DFT results

| Compound | Space group | System | Theory | Remark | Result |
|---|---|---|---|---|---|
| tetragonal Ce$_2$S$_2$Te | I4/mmm, #139 | - | PBEsol | - | volume per atom 26.5 Å³ per atom |
| orthorhombic BrCs$_2$F$_3$Pd | Amm2, #38 | - | HSE06 | - | maximum distance from Pd to its first-shell neighbors 2.014 Å |
| Zr2Sc4FeAs2 | Amm2 | - | PBEsol | - | formation enthalpy -0.73 eV per atom |
| trigonal Hf$_6$PtSn | P-3, #147 | - | r2SCAN | - | near-Fermi-level density of states (DOS, window half-width ≈ 0.4 eV) 0.782 states/eV per atom; energy per atom referenced to the Pm-3 atomic arrangement -32.37 meV atom⁻¹ |
| orthorhombic CoFe$_2$Ni$_3$Pt$_2$ | Pmmm, #47 | - | EAM (force field) | without LO-TO splitting | maximum zone-center phonon frequency (no LO-TO splitting) 279 cm-1 |
| cubic BLaPd$_3$ | Pm-3m, #221 | - | PBEsol | doubtful | near-Fermi-level density of states (DOS, window half-width ≈ 0.2 eV) 0.861 states/eV per atom |
| AcRuCoO6 | P312 | -3% biaxial strain in the (10-10) plane, other dimensions held | PBEsol | - | magnetization M 0.20 Bohr magnetons per atom |
| Ga2Bi2Se5 | P-3m1 | - | PET-OMat-S (machine-learned potential) | doubtful: it includes the strain energy of another functional's geometry | formation enthalpy -0.35 eV per atom |
| hexagonal Ni$_7$Pt | P-6m2, #187 | (0001) in-plane biaxial strain of +1.2% | PBEsol | - | volume per atom 11.3 Å³ per atom |
| orthorhombic Al$_3$As$_3$InP | Pmm2, #25 | -1.6% [001] uniaxial strain | HSE06 | - | unit-cell parameter a 4.067 Å; b lattice parameter 4.068 Å; cell parameter along the c axis 11.29 Å; ρ 4.015 g/cm³; average distance from each atom to its closest neighbor 2.452 Å; shortest In–neighbor distance in the first coordination shell 2.593 Å |
| orthorhombic Bi$_2$MgSr$_2$ | Cmc2$_1$, #36 | - | B3LYP | - | computed bandgap 1.52 eV |
| tetragonal Al$_5$N$_3$P$_2$ | I4/mmm, #139 | - | r²SCAN+D4 | - | computed bandgap 0.00 eV |
| TiBrI2 | Ama2 | - | LDA | doubtful: the k-mesh, or the interpolation on it, may be too coarse | near-Fermi-level density of states (DOS, window half-width ≈ 0.2 eV) 1.149 states/eV per atom; degree of spin polarisation around E$_F$ 83.20 %; maximum spin magnetic moment on a single atom 0.531 μB |
| tetragonal Ba$_2$Cu$_2$F$_2$STe | P4mm, #99 | - | r2SCAN | - | reciprocal of the direction-averaged inverse hole effective mass 0.697 m0 |
| tetragonal NbO$_4$Tl$_3$ | I-42m, #121 | - | PBEsol | - | lowest zone-center optical phonon frequency (negative if imaginary) -86.68 cm-1; average electronic part of the relative permittivity 5.202; directionally averaged long-wavelength refractive index 2.281; optical birefringence (extraordinary minus ordinary) -0.008 |
| monoclinic CdHg$_4$MgSe$_2$Te$_4$ | C2, #5 | - | MACE-MPA-0+D3(BJ) (machine-learned potential) | doubtful: it relaxed to a cell whose proportions differ from the given one's by over 8% | volume per atom 28.9 Å³ per atom |
| tetragonal Si$_2$Ta$_2$V | P4/mbm, #127 | - | MACE-MPA-0 (machine-learned potential) | - | C44 173.6 GPa; Poisson's ratio (Hill) 0.261; polycrystalline P-wave velocity 6.056 km/s; v$_t$ (polycrystal) 3.442 km/s; θ$_D$ from elastic constants 465.9 K |
| monoclinic AgCu$_2$Sn$_5$ | Cm, #8 | - | SOGGA | - | near-Fermi-level density of states (DOS, window half-width ≈ 0.2 eV) 0.403 states/eV per atom |
| SrMnSn3 | Pm-3m | on the lattice of SrMnGa3 | HSE06 | - | magnetization M 0.60 Bohr magnetons per atom |
| AgCu2BiF8 | I-4 | -2.4% uniaxial strain along [110] | PBEsol | - | strain-induced change in total energy 2.531 meV atom⁻¹; longitudinal stress in uniaxial tension (+) or compression (−) -2.245 GPa |
| triclinic Ni$_4$Pt$_7$ | P-1, #2 | - | PET-OMat-S (machine-learned potential) | - | lowest zone-center optical phonon frequency (negative if imaginary) 64.32 cm-1 |
| LaTiNbO6 | P-31c | - | r2SCAN | - | volume per atom 13.5 Å³ per atom |
| W2MoGa2 | P4/mbm | - | WC | - | near-Fermi-level density of states (DOS, window half-width ≈ 0.2 eV) 0.685 states/eV per atom |
| monoclinic Al$_4$GaN$_2$P$_4$Sb | Cm, #8 | - | PBEsol | - | K$_0$ 94 GPa |